Calculations on a-HfO₂-Al₂O₃-TiO₂ (molar ratio 69.4:17.6:12.9) with r2SCAN with HSE06's shift (remark: a learned potential made the glass) yield a computed Tauc gap of 4.27 eV and a refractive index at 633 nm of 2.002.
Calculations on amorphous Si84Sr16 oxynitride with 78% N with r2SCAN with HSE06's shift (remark: a learned potential made the glass) yield a computed Tauc gap of 4.52 eV and a refractive index at 633 nm of 1.917.